DFT results

β-MoSi₂ [P6₂22], Sn(Si), x_Sn = 16.7%
functional: LDA
calculated gap between filled and empty levels: 0.000 eV

tetragonal BaAlSiF [P4/nmm], neutral V(Ba), supercell of 32 atoms
functional: GGA-PBEsol
calculated gap between filled and empty levels: 0.000 eV

monoclinic BaSr₂Mn₂Si₄O₁₄ [C2], neutral V(Si) (site 2 of 2), supercell of 46 atoms
functional: GGA-PBEsol
calculated gap between filled and empty levels: 0.166 eV

trigonal Ga₆N₄PAs [P3m1]
functional: r²SCAN
calculated gap between filled and empty levels: 0.000 eV

tetragonal Hg₄ZnSeTe₄ [I4̄]
functional: r²SCAN
calculated gap between filled and empty levels: 0.000 eV

RbTlC2O6 [R-3]
functional: MS-PBEl
calculated gap between filled and empty levels: 2.123 eV

MgVO3 [Cmcm], Ti substituting for V, 1 in 6
functional: GW (G₀W₀@r2SCAN)
calculated gap between filled and empty levels: 3.790 eV

rhombohedral ordered Sb₂Se₀.₅Te₂.₅ [R3m], Ge(Sb) (site 2 of 4), substitution level 1/16
functional: rVV10
calculated gap between filled and empty levels: 0.000 eV

rhombohedral Ga₆AlAs₆Sb [R3m]
functional: r²SCAN
calculated gap between filled and empty levels: 0.064 eV

cubic BaSi₂ [P4₃32], Tl(Si), substitution level 1/32
functional: WC
calculated gap between filled and empty levels: 0.000 eV

monoclinic In₆Ga₆PN₉As₂ [Pm], near configuration
functional: HSE06
calculated gap between filled and empty levels: 0.000 eV

monoclinic In₇As₃Sb₄ [Cm], neutral V(In) (site 4 of 7), supercell of 42 atoms
functional: r²SCAN
remark: doubtful: the moment doesn't fit the electron count, so bands are partly filled on this k-mesh
calculated gap between filled and empty levels: 0.000 eV